Computed values

According to ωB97M-V/SMD//B3LYP-D4 with no outer waters, the aqueous species Cu(NH₃)₄(H₂O)³⁺ (square-pyramidal geometry, spin singlet) has a minimum Wiberg bond index of the Cu–NH3 bonds of 0.35, a max WBI(Cu-NH3) of 0.36 and a Wiberg bond index (WBI) of the Cu–water bond of 0.06.